First-principles data

LaAg4Sn (F-43m), neutral La vacancy, 24-atom cell, from the pure elements by rSCAN (remark: doubtful: it includes the strain energy of another functional's geometry) → energy of formation 1.64 eV
Fe₄CoNi₃B₄ (Amm2), neutral antisite Ni on the Fe sublattice (next to 4 B, 1 Co, 3 Fe and 7 Ni), supercell size: 36 atoms, reference: pure elements by GGA-PBEsol → energy of formation 0.02 eV
ordered Hf₀.₇₅Zr₀.₂₅S₁.₂₅Te₀.₇₅ (P3m1), neutral S interstitial, supercell size: 48 atoms, reference: pure elements by r²SCAN-L (remark: doubtful: it includes the strain energy of another functional's geometry) → energy of formation 1.31 eV
Al5NAs4 (Cm), neutral Al vacancy (site 5 of 5), 50-atom cell, from the pure elements by HSE (remark: doubtful: it includes the strain energy of another functional's geometry) → energy of formation 2.99 eV
ordered Hf₁.₅Zr₀.₅CSn (P3m1), neutral vacant C site (next to 3 Hf and 3 Zr), supercell size: 32 atoms, reference: pure elements by HSE (remark: doubtful: it includes the strain energy of another functional's geometry) → energy of formation 3.35 eV
Ni₂Se₃ (R3̄c), neutral Se interstitial, 30-atom cell, Ni-rich growth conditions by vdW-DF-cx (remark: doubtful: it includes the strain energy of another functional's geometry) → energy of formation 2.72 eV
ordered In₀.₈Ga₀.₂As₀.₆Sb₀.₄ (Cm), neutral vacant In site (site 4 of 4), supercell size: 30 atoms, reference: pure elements by DFT-LDA (remark: doubtful: it includes the strain energy of another functional's geometry) → energy of formation 3.10 eV
CuAlTiS4 (Imma), neutral S vacancy (next to 1 Al, 1 Cu and 2 Ti), 28-atom cell, from the pure elements by DFT-LDA (remark: doubtful: it includes the strain energy of another functional's geometry) → energy of formation 2.91 eV
ordered Ta₀.₈₇₅Nb₀.₁₂₅C (P2/m), neutral vacant C site (site 3 of 4), supercell size: 32 atoms, reference: pure elements by GGA-PBEsol → energy of formation 0.59 eV
Sc₆IrAg₅ (C2/m), neutral antisite Sc on the Ag sublattice (site 2 of 3), supercell size: 36 atoms, reference: pure elements by GGA-PBEsol → energy of formation 1.24 eV
ordered GeS₀.₅Se₀.₅ (Cm), neutral antisite S on the Se sublattice (site 2 of 4), supercell size: 48 atoms, reference: pure elements by HSE (remark: doubtful: it includes the strain energy of another functional's geometry) → energy of formation -0.05 eV
ordered Ga₀.₂₅Al₀.₇₅As₀.₆₂₅Sb₀.₃₇₅ (Cm), neutral vacant Sb site (site 2 of 3), supercell size: 48 atoms, reference: pure elements by TM (remark: doubtful: it includes the strain energy of another functional's geometry) → energy of formation 2.68 eV
CdZnIn4O8 (R3m), neutral Zn vacancy, 56-atom cell, from the pure elements by r²SCAN+D4 → energy of formation 6.23 eV
CoNi₃Cu₂Al₆ (Amm2), neutral vacant Ni site (site 1 of 3), supercell size: 24 atoms, reference: pure elements by HSE (remark: doubtful: it includes the strain energy of another functional's geometry) → energy of formation 1.36 eV
BaPtSnGe2 (I4mm), neutral Ge-on-Pt antisite, 25-atom cell, from the pure elements by TM (remark: doubtful: it includes the strain energy of another functional's geometry) → energy of formation 1.47 eV
ZrPd2P2 (P-3m1), neutral P-on-Pd antisite, 30-atom cell, from the pure elements by GGA-PBEsol → energy of formation 1.80 eV
ordered Sc₀.₄In₀.₄Ga₀.₂N (Immm), neutral antisite Ga on the Sc sublattice, supercell size: 30 atoms, reference: pure elements by r²SCAN → energy of formation 4.02 eV
In6Al2P5As3 (P1), neutral In vacancy (site 2 of 6), 32-atom cell, from the pure elements by TM (remark: doubtful: it includes the strain energy of another functional's geometry) → energy of formation 3.82 eV
CaLa₂In₉ (P4/mmm), neutral vacant La site, supercell size: 24 atoms, reference: pure elements by PET-OMat-S (machine-learned potential) → energy of formation 2.57 eV
ordered Sn₀.₄Ge₀.₆ (C2/m), neutral Li at an interstitial site, 30-atom cell, Ge-rich growth conditions by r²SCAN → energy of formation 0.06 eV
Ti₂S₃ (P3̄1c), neutral vacant Ti site (site 2 of 3), 40-atom cell, Ti-rich growth conditions by GGA-PBEsol → energy of formation 2.96 eV
NaCaIrH₆ (F4̄3m), neutral antisite Ir on the Na sublattice, supercell size: 72 atoms, reference: pure elements by r²SCAN+D3(BJ) (remark: doubtful: it includes the strain energy of another functional's geometry) → energy of formation 4.94 eV
TaPd₉Sb₂ (P4/mmm), neutral vacant Sb site, supercell size: 24 atoms, reference: pure elements by r²SCAN+SOC (remark: doubtful: it includes the strain energy of another functional's geometry) → energy of formation 1.52 eV
Sr2AgBi (Fm-3m), neutral H interstitial, 32-atom cell, from the pure elements by PET-OMAD-S (machine-learned potential) → energy of formation 0.13 eV